First-principles data

a photodiode's simulation (drift-diffusion, with HSE06's gap and carriers and r2SCAN+rVV10's spectrum) run on InAsSe (Pnma) finished: photodiode 3 dB bandwidth = 28.04 GHz, η × f_3dB = 19.49 GHz, saturation photocurrent density = 11347.4 A/cm², quantum efficiency under 850 nm illumination = 70 %
a photodiode's simulation (drift-diffusion, with HSE06's gap and carriers and r2SCAN+rVV10's spectrum) run on Sb4Se3S3 (P21/m) (remark: for evenly absorbed light, since the calculation absorbs none) finished: photodiode 3 dB bandwidth = 4.23 GHz, saturation photocurrent density = 7076.6 A/cm²
a photodiode's simulation (drift-diffusion, with HSE06's gap and AMSET on r2SCAN's bands) run on BaZrN2 (P4/nmm) finished: photodiode 3 dB bandwidth = 14.72 GHz, η × f_3dB = 14.57 GHz, saturation photocurrent density = 6007.3 A/cm², quantum efficiency under 430 nm illumination = 99 %
a photodiode's simulation (drift-diffusion, with HSE06's gap and AMSET on r2SCAN's bands) run on lithium metagermanate (Cmc21) finished: photodiode 3 dB bandwidth = 5.75 GHz, η × f_3dB = 5.75 GHz, saturation photocurrent density = 318.3 A/cm², quantum efficiency under 193 nm illumination = 100 %
a photodiode's simulation (drift-diffusion, with HSE06's gap and AMSET on r2SCAN's bands) run on ilmenite-type magnesium metastannate (R-3) (remark: for evenly absorbed light, since the calculation absorbs none) finished: photodiode 3 dB bandwidth = 13.57 GHz, saturation photocurrent density = 5900.3 A/cm²
a photodiode's simulation (drift-diffusion from r2SCAN+rVV10 and HSE06, with an input set by hand) run on defect chalcopyrite HgIn2Te4, wavelength: 670, thickness: 2500, diameter: 30, bias: 5, gap: HSE06, bands: semilocal, shift: 0.8 (remark: with an input set by hand) finished: photodiode 3 dB bandwidth = 6.17 GHz, quantum efficiency under 670 nm illumination = 61 %, η × f_3dB = 3.76 GHz, saturation photocurrent density = 1602.1 A/cm²
a photodiode's simulation (drift-diffusion, with HSE06's gap and AMSET on r2SCAN's bands) run on In7Te10 (R32) finished: photodiode 3 dB bandwidth = 5.71 GHz, η × f_3dB = 5.711 GHz, saturation photocurrent density = 732.6 A/cm², quantum efficiency under 405 nm illumination = 100 %
a photodiode's simulation (drift-diffusion, with HSE06's gap and AMSET on r2SCAN's bands) run on BiIn3S6 (P21/m) finished: photodiode 3 dB bandwidth = 3.70 GHz, η × f_3dB = 3.70 GHz, saturation photocurrent density = 1674.1 A/cm²
a photodiode's simulation (drift-diffusion, with HSE06's gap and AMSET on r2SCAN's bands) run on rhombohedral YOF (R-3m) (remark: for evenly absorbed light, since the calculation absorbs none) finished: photodiode 3 dB bandwidth = 0.75 GHz, saturation photocurrent density = 273.1 A/cm²
a photodiode's simulation (drift-diffusion, with HSE06's gap and AMSET on r2SCAN's bands) run on Ba2YAg5S6 (C2/m) finished: photodiode 3 dB bandwidth = 1.70 GHz, η × f_3dB = 1.70 GHz, saturation photocurrent density = 149.7 A/cm², quantum efficiency under 355 nm illumination = 100 %
a photodiode's simulation (drift-diffusion, with G0W0's gap, HSE06's carriers and r2SCAN+rVV10's spectrum) run on orthorhombic dicalcium silicide, wavelength: 850, thickness: 1500, diameter: 30, bias: 3, gap: G0W0, bands: hse06 finished: photodiode 3 dB bandwidth = 10.14 GHz, quantum efficiency under 850 nm illumination = 99 %, η × f_3dB = 10.08 GHz, saturation photocurrent density = 1556.3 A/cm²
a photodiode's simulation (drift-diffusion, with HSE06's gap and AMSET on r2SCAN's bands) run on Na3Zn2SbO6 (C2/m) finished: photodiode 3 dB bandwidth = 6.52 GHz, η × f_3dB = 6.52 GHz, saturation photocurrent density = 476.7 A/cm², quantum efficiency under 193 nm illumination = 100 %
a photodiode's simulation (drift-diffusion from r2SCAN and HSE06, with an input set by hand) run on AlGeO3 (P-31m), wavelength: 213, thickness: 1200, diameter: 40, bias: 3, gap: HSE06, bands: semilocal, electron mobility: 60 (remark: with an input set by hand) finished: photodiode 3 dB bandwidth = 11.83 GHz, quantum efficiency under 213 nm illumination = 100 %, η × f_3dB = 11.82 GHz, saturation photocurrent density = 1332.5 A/cm²
a photodiode's simulation (drift-diffusion, with HSE06's gap and AMSET on r2SCAN's bands) run on tin disulfide (P21/c) finished: photodiode 3 dB bandwidth = 5.77 GHz, η × f_3dB = 5.77 GHz, saturation photocurrent density = 384.6 A/cm², quantum efficiency under 213 nm illumination = 100 %
a photodiode's simulation (drift-diffusion, with HSE06's gap and AMSET on r2SCAN's bands) run on Bi3InS6 (R3m) finished: photodiode 3 dB bandwidth = 10.12 GHz, η × f_3dB = 10.12 GHz, saturation photocurrent density = 3236.7 A/cm²
a photodiode's simulation (drift-diffusion, with HSE06's gap and AMSET on r2SCAN+U's bands) run on SrCu2O2 (I41/amd) (remark: for evenly absorbed light, since the calculation absorbs none) finished: photodiode 3 dB bandwidth = 0.31 GHz, saturation photocurrent density = 86.1 A/cm²
a photodiode's simulation (drift-diffusion from r2SCAN and HSE06, with an input set by hand) run on Ag2InGaO4 (C2/m), wavelength: 355, thickness: 2000, diameter: 80, bias: 5, gap: HSE06, bands: semilocal, hole mobility: 12 (remark: with an input set by hand) finished: photodiode 3 dB bandwidth = 2.77 GHz, quantum efficiency under 355 nm illumination = 89 %, η × f_3dB = 2.47 GHz, saturation photocurrent density = 379.9 A/cm²
a photodiode's simulation (drift-diffusion, with HSE06's gap and AMSET on r2SCAN's bands) run on strontium metasilicate (P-1) (remark: for evenly absorbed light, since the calculation absorbs none) finished: photodiode 3 dB bandwidth = 0.07 GHz, saturation photocurrent density = 12.5 A/cm²
a photodiode's simulation (drift-diffusion, with HSE06's gap and AMSET on r2SCAN's bands) run on lutetium scandate (P63cm) finished: photodiode 3 dB bandwidth = 2.40 GHz, η × f_3dB = 2.40 GHz, saturation photocurrent density = 270.0 A/cm², quantum efficiency under 193 nm illumination = 100 %
a photodiode's simulation (drift-diffusion, with HSE06's gap and AMSET on r2SCAN's bands) run on calcium orthostannate (Pbam) finished: photodiode 3 dB bandwidth = 6.25 GHz, η × f_3dB = 6.25 GHz, saturation photocurrent density = 482.5 A/cm², quantum efficiency under 193 nm illumination = 100 %
a photodiode's simulation (drift-diffusion, with HSE06's gap and AMSET on r2SCAN's bands) run on Bi3SbS6 (P21/m), wavelength: 355, thickness: 2000, diameter: 50, bias: 3, gap: HSE06, bands: semilocal finished: photodiode 3 dB bandwidth = 1.08 GHz, quantum efficiency under 355 nm illumination = 100 %, η × f_3dB = 1.08 GHz, saturation photocurrent density = 237.8 A/cm²
a photodiode's simulation (drift-diffusion from r2SCAN and HSE06, with an input set by hand) run on Li2SiO3 (Cmc21), wavelength: 193, thickness: 2000, diameter: 50, bias: 3, gap: HSE06, bands: semilocal, hole mobility: 1 (remark: with an input set by hand; for evenly absorbed light, since the calculation absorbs none) finished: photodiode 3 dB bandwidth = 0.15 GHz, saturation photocurrent density = 24.5 A/cm²
a photodiode's simulation (drift-diffusion from r2SCAN and HSE06, with an input set by hand) run on Dy3GaO6 (Cmc21), wavelength: 213, thickness: 1200, diameter: 40, bias: 3, gap: HSE06, bands: semilocal, electron mobility: 50, hole mobility: 2 (remark: with an input set by hand) finished: photodiode 3 dB bandwidth = 6.65 GHz, quantum efficiency under 213 nm illumination = 99 %, η × f_3dB = 6.59 GHz, saturation photocurrent density = 1305.8 A/cm²
a photodiode's simulation (drift-diffusion, with G0W0's gap and AMSET on r2SCAN's bands) run on ZnSc2S4 (Fd-3m), wavelength: 470, thickness: 400, diameter: 20, bias: 0.8, gap: G0W0, bands: semilocal finished: photodiode 3 dB bandwidth = 19.32 GHz, quantum efficiency under 470 nm illumination = 18 %, η × f_3dB = 3.39 GHz, saturation photocurrent density = 5496.9 A/cm²
a photodiode's simulation (drift-diffusion, with HSE06's gap and AMSET on r2SCAN's bands) run on Rb2HfS3 (Pnma) finished: photodiode 3 dB bandwidth = 1.35 GHz, η × f_3dB = 1.35 GHz, saturation photocurrent density = 108.7 A/cm², quantum efficiency under 266 nm illumination = 100 %
a photodiode's simulation (drift-diffusion, with HSE06's gap and AMSET on r2SCAN's bands) run on barium copper sulfur fluoride (P4/nmm) finished: photodiode 3 dB bandwidth = 2.00 GHz, η × f_3dB = 2.00 GHz, saturation photocurrent density = 167.4 A/cm², quantum efficiency under 248 nm illumination = 100 %
a photodiode's simulation (drift-diffusion, with HSE06's gap and AMSET on r2SCAN's bands) run on monocalcium aluminate (P21/m) (remark: for evenly absorbed light, since the calculation absorbs none) finished: photodiode 3 dB bandwidth = 2.79 GHz, saturation photocurrent density = 660.8 A/cm²
a photodiode's simulation (drift-diffusion, with HSE06's gap and AMSET on r2SCAN's bands) run on LaGaSe2 (Pm) finished: photodiode 3 dB bandwidth = 10.17 GHz, η × f_3dB = 10.17 GHz, saturation photocurrent density = 1089.9 A/cm²
a photodiode's simulation (drift-diffusion, with HSE06's gap and carriers and r2SCAN's spectrum) run on SnIrTe (P21/c) finished: photodiode 3 dB bandwidth = 32.76 GHz, η × f_3dB = 32.76 GHz, saturation photocurrent density = 10234.1 A/cm²
a photodiode's simulation (drift-diffusion from r2SCAN+rVV10 and HSE06, with an input set by hand) run on Sc4C3 (I-43d), wavelength: 850, thickness: 800, diameter: 10, bias: 2.8, gap: HSE06, bands: hse06, electron mobility: 120 (remark: with an input set by hand) finished: photodiode 3 dB bandwidth = 46.78 GHz, quantum efficiency under 850 nm illumination = 100 %, η × f_3dB = 46.686 GHz, saturation photocurrent density = 29837.5 A/cm²
a photodiode's simulation (drift-diffusion, with HSE06's gap and AMSET on r2SCAN's bands) run on HfTeO5 (C2/c) finished: photodiode 3 dB bandwidth = 3.72 GHz, η × f_3dB = 3.72 GHz, saturation photocurrent density = 395.3 A/cm², quantum efficiency under 193 nm illumination = 100 %
a photodiode's simulation (drift-diffusion, with HSE06's gap and AMSET on r2SCAN's bands) run on KScW2O8 (P-3m1) finished: photodiode 3 dB bandwidth = 1.11 GHz, η × f_3dB = 1.11 GHz, saturation photocurrent density = 77.5 A/cm², quantum efficiency under 193 nm illumination = 100 %